DFT results

A neutral interstitial Li atom in HLaO (F4̄3m) (pure-element reservoirs, 24-atom supercell) was studied in TM, where its defect formation enthalpy ΔH_f equals 1.31 eV.
A neutral native Cs interstitial in As₃CsMg₄ (P4/mmm) (pure-element reservoirs, 32-atom supercell) was studied in DFT (PBEsol), where its defect formation enthalpy ΔH_f equals 2.12 eV.